CsKCl2 in R-3m, #166, with the lattice vectors of CsAgCl2 | SCAN0 | calculated band gap 5.20 eV
monoclinic gallium sesquisulfide in Cc, #9, P = 8 GPa | MN12-SX | calculated band gap 3.24 eV; vs observed: Ga2S3 (Cc) at ambient pressure: band gap = 2.8 eV
Ca2Co4B4ON in Cmmm | r²SCAN | lowest optical-branch frequency at the BZ center (negative for an imaginary mode) 175.3 cm^-1
Ag2AlF5 in Immm, #71 | PET-MAD-S 1.6 (machine-learned potential) | mean atomic volume 12.9 Å^3/atom
VCo3Se4 in P-43m | PBEsol (remark: without LO-TO splitting) | highest phonon wavenumber at q = 0 (without LO–TO splitting) 360 cm^-1
Pt3Cd in P4/mmm, #123 | r²SCAN+rVV10 | formation energy -0.17 eV per atom
Cu2CdGeS3Se in Cm, #8 | PBEsol (remark: without LO-TO splitting) | highest phonon wavenumber at q = 0 (without LO–TO splitting) 359 cm^-1
NaPbCl3 in Pm, #6 | optB86b-vdW (remark: doubtful) | hole eff. mass (directional harmonic avg.) 1.304 m0